Simulation summary

## hydroxylated (001) surface of monoclinic ZrO₂, with bridging OH at 7.5 nm⁻², etch step *Zr + *OH + HF(g) + H2O(g) → *Zr-F + H2O(g) + H2O(g) (HF turning OH into H2O, with H2O as the proton's relay), 1.07 nm² cell
HSE06-D3(BJ)//r²SCAN+rVV10 results
remark: not checked against measurements; the barrier may be largely the molecule's release from another site
activation energy Ea with respect to the adsorbed reactant state: 0.55 eV
barrier height relative to the separated reactants: -0.91 eV
backward activation energy Ea,b (adsorbed products as reference): 0.23 eV

## hydroxylated anatase TiO₂(001) surface with a terminal OH density of 4.7 nm⁻², reaction O-H* + SiH2Cl2 → O-SiH2Cl* + HCl (first ligand exchange), 1.28 nm² cell
ωB97M-V//r²SCAN+rVV10 results
remark: r2SCAN+rVV10 missed its lab check on barriers; a more strongly bound state lies off this path; other bonds change too; the saddle covers only part of the step
energy barrier measured from the adsorbed state: 0.51 eV

## α-cristobalite SiO2(101) with 4.9 single silanols per nm², reaction O-CrO2Cl* + H2O → O-CrO2(OH)* + HCl (co-reactant's ligand exchange; following O-H* + CrO2Cl2 → O-CrO2Cl* + HCl; the grafted Cr is bonded to one O of the surface), 1.63 nm² cell
RPBE//r²SCAN+rVV10 results
remark: r2SCAN+rVV10 missed its lab check on barriers
Ea, largest rise from a local minimum to a saddle point: 1.02 eV
transition state energy with respect to the isolated reactants: 0.68 eV
reverse barrier (largest rise from a minimum to a saddle): 0.40 eV
max(Ej − Ei) over all states i and later states j of the reaction path, including the desorbed state: 1.02 eV

## LaF₃(0001) facet, ligand transfer F* + SiCl3(CH3) → Cl* + SiFCl2(CH3), which hands Cl to a top La atom (originally bonded to 9 F), 1.33 nm² cell
ωB97M-V//r²SCAN+rVV10 results
remark: r2SCAN+rVV10 missed its lab check on barriers; other bonds change too
energy barrier from the adsorbed state: 0.24 eV
TS energy relative to separated reactants: -0.44 eV
transition-state energy relative to the adsorbed products: 0.97 eV
largest cumulative energy rise from any state to a later one on the reaction and desorption pathway: 0.74 eV

## Si(100)(2×1)-F, one F atop each dimer atom, etch step (*Si)2(*SiF)GeF → the surface without it + GeF2(g) (GeF2 leaving, with its neighbour's F; Ge in place of the reacting Si atom), 1.18 nm² cell
RPBE//r²SCAN+rVV10 results
remark: r2SCAN+rVV10 missed its lab check on barriers; for the first to leave a perfect terrace; the products lie above the transition state; the saddle covers only part of the step
activation barrier: 1.98 eV

## β-Si3N4(0001) with 6.0 NH2 and 6.0 NH per nm², reaction N-SiH(NH2)(NMe2)* + NH3 → N-SiH(NH2)2* + HNMe2 (co-reactant's ligand exchange; following N-H* + SiH(NMe2)3 → N-SiH(NMe2)2* + HNMe2 and then N-SiH(NMe2)2* + NH3 → N-SiH(NH2)(NMe2)* + HNMe2; the grafted Si is bonded to one NH of the surface), 1.50 nm² cell
HSE06-D3(BJ)//r²SCAN+rVV10 results
remark: r2SCAN+rVV10 missed its lab check on barriers
reaction barrier with respect to the adsorbed initial state: 1.44 eV
ETS relative to the separated reactants: 1.09 eV
reverse energy barrier from the product state before desorption: 1.32 eV

## CuCl(110), ligand transfer Cl* + HBr → Br* + HCl, which hands Br to a top Cu atom (originally bonded to 3 Cl), 1.60 nm² cell
r²SCAN+rVV10 results
remark: this method missed its lab check on barriers; a lower path may exist; the whole slab distorted, so it may not be the real surface
energy barrier from the adsorbed state: 0.39 eV
TS energy relative to separated reactants: 0.00 eV
transition-state energy relative to the adsorbed products: 0.62 eV
largest cumulative energy rise from any state to a later one on the reaction and desorption pathway: 0.39 eV

## clean alpha-Al₂O₃ (0001), reaction AlMe2* → AlMe* + Me* (further dissociation; following AlMe3 → AlMe2* + Me*; the grafted Al is bonded to three O of the surface), 1.37 nm² cell
rev-vdW-DF2//r²SCAN+rVV10 results
remark: not checked against measurements
activation barrier: -0.02 eV
effective energy barrier (largest climb from any state to any later state on the path): 0.00 eV

## Al(111) surface, no adsorbates or surface termination groups, reaction InMe3 → InMe2* + Me* (dissociative adsorption), 1.10 nm² cell
rev-vdW-DF2//r²SCAN+rVV10 results
remark: r2SCAN+rVV10 missed its lab check on barriers
energy barrier measured from the adsorbed state: 0.08 eV
transition state energy with respect to the isolated reactants: -0.63 eV
activation energy of the reverse reaction: 0.50 eV
effective energy barrier (largest climb from any state to any later state on the path): 0.08 eV

## Ge(111), with one H on each top Ge atom, etch step (*Ge)3Ge(OH) + H2O(g) → (*Ge)2Ge(OH)2 + *GeH (H2O breaking the Ge-Ge back bond), 1.25 nm² cell
HSE06-D3(BJ)//r²SCAN+rVV10 results
remark: r2SCAN+rVV10 missed its lab check on barriers
activation energy Ea with respect to the adsorbed reactant state: 2.26 eV
barrier height relative to the separated reactants: 1.87 eV
reverse barrier height: 1.10 eV

## amorphous HfO2, reaction Hf-O + H2S → Hf-SH + H-O of one molecule with one Hf-O bond, at the bond with the lowest transition state found
PBE0-D3(BJ) on r²SCAN+rVV10 geometries results
remark: barely checked against measurements; a learned potential made the glass; probably about 0.2 eV too low, to judge by coupled cluster on molecules; the search is unsure in glasses with a metal; the molecule may have easier ways to react; the attacked bond doesn't fully break; a higher saddle may lie on the way
ETS − E(lowest state of the molecule beside the bond): 0.87 eV

## pristine α-MoO₃(010), ligand transfer O* + POCl3 → O-POCl2* + Cl*, which hands Cl to a top Mo atom (originally bonded to 6 O), 1.29 nm² cell
ωB97M-V//r²SCAN+rVV10 results
remark: not checked against measurements; the slab may be too thin
energy barrier from the adsorbed state: 2.47 eV
TS energy relative to separated reactants: 1.92 eV
activation energy of the reverse reaction: 1.53 eV
overall activation barrier (maximum energy increase from any state to a subsequent one): 2.47 eV

## otherwise H-covered Ge(001)-2×1, reaction SiH3Cl(g) → SiH3* + Cl* (dissociative adsorption; SiH3 goes to the Ge atom and Cl to the Sn atom) at the two atoms of one dimer (bare Ge and bare Sn), 2.56 nm² cell
HSE06-D3(BJ)//r²SCAN+rVV10 with a ωB97M-V cluster correction results
remark: r2SCAN+rVV10 missed its lab check on barriers; a lower path may exist
energy barrier measured from the adsorbed state: 0.86 eV
transition state energy with respect to the isolated reactants: 0.22 eV
activation energy of the reverse reaction: 1.78 eV
effective energy barrier (largest climb from any state to any later state on the path): 0.86 eV

## ZnF₂(110) with one added ZnF₂ unit, ligand transfer F* + SiCl4 → Cl* + SiFCl3, which hands Cl to the added Zn atom (originally bonded to 5 F), 1.65 nm² cell
HSE06-D3(BJ)//r²SCAN+rVV10 results
remark: r2SCAN+rVV10 missed its lab check on barriers; a barrierless path may exist
energy barrier from the adsorbed state: 0.14 eV
TS energy relative to separated reactants: -0.60 eV
transition-state energy relative to the adsorbed products: 0.86 eV

## clean AlN(000-1)-2×2 with Al adatoms, reaction B(C2H5)3(g) → B(C2H5)2* + C2H5* (dissociative adsorption; B(C2H5)2 goes to the N rest atom and C2H5 to the Al adatom) at an adatom and the nearest rest atom (bare Al and bare N), 1.00 nm² cell
r²SCAN+rVV10 results
remark: this method missed its lab check on barriers
energy barrier measured from the adsorbed state: 0.47 eV
transition state energy with respect to the isolated reactants: -1.18 eV
activation energy of the reverse reaction: 1.95 eV
effective energy barrier (largest climb from any state to any later state on the path): 0.47 eV

## InN (000-1) face covered with adsorbed hydrogen, reaction NH2(g) + H* → NH3(g) (abstraction by a radical) at a surface N atom, H on three top atoms in four, 1.30 nm² cell
rev-vdW-DF2//r²SCAN+rVV10 results
remark: r2SCAN+rVV10 missed its lab check on barriers; the barrier may be largely the molecule's release from another site
energy barrier measured from the adsorbed state: 0.48 eV
transition state energy with respect to the isolated reactants: -0.25 eV
energy barrier of the reverse surface reaction, from adsorbed products: 0.41 eV

## surface-fluorinated bixbyite In₂O₃(111) (F coverage: 3.4 atoms/nm²), ligand transfer F* + Si(CH3)4 → CH3* + SiF(CH3)3, which hands CH3 to a top In atom (originally bonded to 3 O and 3 F), 1.78 nm² cell
r²SCAN+rVV10 results
remark: this method missed its lab check on barriers; the reagent may bind far more strongly at the surface's O
energy barrier from the adsorbed state: 1.64 eV
largest cumulative energy rise from any state to a later one on the reaction and desorption pathway: 1.64 eV

## otherwise clean GaN(10-10), strained by +1.5% in its plane, reaction NH3(g) + CH3* → NH2* + CH4(g) (exchange with a surface group; the molecule's H atom bonds to the surface group's C atom, and the rest of the molecule stays on the surface) at a surface Ga atom, a neighbouring N bears H, 1.35 nm² cell
ωB97M-V//r²SCAN+rVV10 results
remark: not checked against measurements
energy barrier measured from the adsorbed state: 1.76 eV
transition state energy with respect to the isolated reactants: 0.14 eV
energy barrier of the reverse surface reaction, from adsorbed products: 0.39 eV

## bixbyite Y₂O₃(111) with a bridging hydroxyl coverage of 3.1 OH/nm², reaction O-H* + O-Y(C5H5)2* → (O)2Y(C5H5)* + CpH (later ligand exchange; following O-H* + YCp3 → O-Y(C5H5)2* + CpH; the grafted Y is bonded to one O and one OH of the surface), 1.94 nm² cell
HSE06-D3(BJ)//r²SCAN+rVV10 results
remark: r2SCAN+rVV10 missed its lab check on barriers
activation barrier: 1.92 eV
energy barrier of the reverse surface reaction, from adsorbed products: 0.17 eV

## SnF₄(001) facet, ligand transfer F* + SiCl3(CH3) → Cl* + SiFCl2(CH3), which hands Cl to a top Sn atom (originally bonded to 6 F), 1.65 nm² cell
ωB97M-V//r²SCAN+rVV10 results
remark: r2SCAN+rVV10 missed its lab check on barriers
energy barrier from the adsorbed state: 0.91 eV
TS energy relative to separated reactants: 0.50 eV
transition-state energy relative to the adsorbed products: 1.82 eV
largest cumulative energy rise from any state to a later one on the reaction and desorption pathway: 0.91 eV

## Si0.5Ge0.5(100)-(2×1), with one H on each dimer atom, etch step (*Si)Ge(OH)3 + H2O(g) → *SiH + Ge(OH)4(g) (H2O breaking the last Ge-Si back bond; once the site has reacted with 2 H2O), at the Ge that starts bonded to O at 1.78, O at 1.79, O at 1.80 and Si at 2.39 Å, whose 2.39 Å bond breaks, 1.22 nm² cell
HSE06-D3(BJ)//r²SCAN+rVV10 with a CCSD(T) cluster correction results
remark: r2SCAN+rVV10 missed its lab check on barriers; a lower path may exist; one random arrangement of the alloy
activation energy Ea with respect to the adsorbed reactant state: 2.19 eV
barrier height relative to the separated reactants: 1.77 eV

## amorphous AlOF, ligand transfer F* + Zn(C2H5)2 → C2H5* + ZnF(C2H5), which hands C2H5 to a top Al atom (originally bonded to 4 F and 2 O), 1.39 nm² cell
HSE06-D3(BJ)//r²SCAN+rVV10 results
remark: r2SCAN+rVV10 missed its lab check on barriers; one site of one small amorphous model; the starting site has a lower form
energy barrier from the adsorbed state: 0.87 eV
TS energy relative to separated reactants: 0.13 eV
transition-state energy relative to the adsorbed products: 0.26 eV